| formula | space group | system | method | remark | result |
|---|---|---|---|---|---|
| Si2CN4 | Aea2 | W_i center | G0W0@r2SCAN + r2SCAN relaxation energies | a lower state may be missing; spin-orbit coupling matters here, and is left out; less sure for a partly filled d or f shell; an unsure finite-size correction; the carriers may be the host's own; a charge may not be stable; the host's gap may be too narrow; not converged with the cell's size; not checked against measurements | (+3/+2) defect level above the top of the valence band 0.78 eV; (−1/−3) defect level above the top of the valence band 5.68 eV |
| second transition state in the aqueous cleavage of the Ge-O bond of Ge(GeH3)3-OH (a cluster model of germanium) by water | - | 3 further explicit waters, in pure water, associative path; at this point: Ge-O breaks and 2 H transfers | ωB97M-V/SMD//B3LYP-D4 | - | Wiberg bond order between the central Ge and the leaving O 0.23; partial charge on the central Ge from IAO population analysis 0.37 e; partial charge on the leaving oxygen from intrinsic atomic orbital analysis -0.74 e |
| an O vacancy near the interface of SiO2 on the polar faces of Al0.25Ga0.75N | - | 3.0 Å into the amorphous SiO2 from interface 1, the metal face, (0001), of Al0.25Ga0.75N against SiO2, total charge 0, reaction: Si-Si + a free H atom → Si• + H-Si, or a bridge of H | DFT-HSE06 | one path at one site in one model; not checked against measurements | initial-state energy relative to the neutral site and a free H atom 0.06 eV; relative energy of the transition state, referenced to the neutral site plus a free H atom 0.27 eV; energy of the final state relative to the neutral site alone and an isolated H atom -0.55 eV |
| bixbyite In2O3 | Ia-3 | Ga on In's site next to a vacancy of In, on the In site with 6 O neighbours at a mean 2.19 Å and the In site with 6 O neighbours at a mean 2.19 Å, net spin 1 μB at charge 0 and 0 μB at charge -1 | DD-r2SCAN | such values missed their lab check | vertical photoionisation energy for electron release from charge state -1 2.33 eV |
| amorphous In-Ga-Zn oxide (In:Ga:Zn = 1:2:1) | - | O atom (bonded to 1 In, 2 Ga and 1 Zn; 3.40 Å from the defect) at an O vacancy holding one H (charge -1; as H on metal; the missing O was bonded to 1 In and 2 Zn; nearest metals Zn at 1.7 Å, Zn at 1.9 Å, In at 2.3 Å, Ga at 3.3 Å and Ga at 3.7 Å) | HSE06 on r2SCAN geometries | such values missed their lab check; a learned potential made the glass; metals trap two of the electrons, and in HSE06 such forms are almost never as stable as charge +1 | nuclear quadrupole coupling constant C_Q of ¹⁷O -2.60 MHz |
| gas-phase dissociative electron attachment e⁻ + Pt(CO)3(PMe3) → Pt(CO)2(PMe3)⁻ + CO | - | - | PBE0-D3(BJ)//ωB97X-D3(BJ) | not checked against measurements | thermochemical reaction threshold ΔE(0 K) 0.27 eV |
| rutile GeO2 | - | N_O center, spin state with total moment 0 μB for defect charge +5 and 1 μB for defect charge +4, metastable form of the defect at charge +5 | HISS | it has rearranged away from the named sites; the same atoms are lower as another defect; an unsure charge correction; from an extrapolated curve; such barriers missed their lab check, and real ones can be far lower | electron capture barrier Eb (classical, CCD, initial charge state q = +5) 1.20 eV |
| adsorbate-free Co(0001) | - | surface Co atom (bonded to 9 Co, and to O and Cl of the adsorbate; 0.2 Å above the adsorbate-free surface's top heavy atom) beside intact adsorbed MoOCl4, 1.19 nm⁻² coverage | r2SCAN+rVV10 | at best metastable, as a reacted form is lower | shortest Co–Co bond 2.43 angstrom; longest Co–Co bond length 2.55 angstrom; Co–O bond length to the adsorbate 2.06 angstrom; Co–Cl bond length to the adsorbate 2.47 angstrom |